DFT results

Task: estimate the rev-vdW-DF2 result for an adlayer of OH on Al/Cu-terminated θ-CuAl$_{2}$(101) (1.41 nm² cell).
Answer: electron work function at a surface coverage of 0.7 nm⁻² 4.39 eV and adsorbate Bader charge, averaged over the adlayer, at 0.7 adsorbates/nm² -0.81 e

Q: What does r2SCAN+rVV10 give for Ca/Hf co-substituted wurtzite AlN with cation-site fractions of 8.33% Ca and 8.33% Hf ((0001) film at +2% biaxial strain, one quasi-random Al40Ca4Hf4N48 cell, lowest unconstrained path found for polarization reversal in 48 formula units)?
A: The saddle-point volume per cation site is 23.03 Å³, the c/a ratio at the saddle point is 1.525 and the theoretical bandgap (at the transition state) is 3.00 eV.

Q: What does rev-vdW-DF2//r2SCAN+rVV10 give for SiMe3Cl adsorbed on bare diamond(100), with symmetric dimers (2×1) (coverage 0.99 per nm², reacted: split into SiC2H6Cl (on C) and CH3 (on C), 1 Si-C bond opened) (remark: the same calculation in r2SCAN+rVV10 missed its lab check; other products may be lower)?
A: The reaction energy for chemisorption from the gas, with reaction at the surface (negative = exothermic) is -3.09 eV.

Task: estimate the rev-vdW-DF2 result for the reaction SiH4* → SiH3* + H* on Si-terminated PtSi(011) (axes b < a < c) precovered with 6.3 Cl per nm² (1.58 nm² cell) (remark: this method missed its lab check on clean surfaces' barriers; the surface itself rearranges; it binds differently on the clean surface).
Answer: transition-state energy relative to that on the clean surface, both referenced to the gas phase 0.06 eV

Q: What does DFT-r2SCAN give for Al on Si's site next to S on O's site in alpha-quartz SiO2 (P3221) (charge +3) (remark: such values missed their lab check)?
A: The initial-state chemical shift of the oxygen 1s binding energy for one atom 4.2 Å from the centre of the defect, referenced to the perfect lattice is 3.03 eV and the initial-state chemical shift of the silicon 2p binding energy for one atom 4.5 Å from the centre of the defect, referenced to the perfect lattice is 3.44 eV.

Task: estimate the rev-vdW-DF2 result for the conversion of surface-bound CH$_{3}$OH to surface-bound CH$_{3}$O and one H adatom on Ir(111) with acac preadsorbed at an areal density of 3.1 nm⁻² (1.61 nm² cell, acac: acetylacetonate) (remark: this method missed its lab check on clean surfaces' barriers; the layer has a lower arrangement that the search missed; the layer rearranges into a higher form than its reference, and a lower one may exist; the search may have missed a lower arrangement of the layer; it binds differently on the clean surface; the clean surface's cell may differ in width).
Answer: transition-state energy relative to that on the clean surface, both referenced to the gas phase 0.47 eV

Task: estimate the PBEsol at r2SCAN's lattice result for C replacing N adjacent to a B vacancy in c-boron nitride (charge -2, C3v symmetry, atom: the defect's C, with 3 B as neighbours).
Answer: highest single-atom vibrational wavenumber with all other atoms frozen 955 cm-1

Q: What does r2SCAN+rVV10 give for a bilayer of BiTeCl (Te-Bi-Cl from the bottom) on BiTeCl (Cl-Bi-Te from the bottom) with its upper layer shifted 5/12 of the cell's long diagonal from AcB BaC stacking (sites lettered from the bottom, anions in capitals, AcB CbA is at 1/3) (remark: not checked against measurements)?
A: The energy above the AcB CbA stacking is 9.45 meV per unit cell and the interlayer distance between facing atomic planes is 3.459 Å.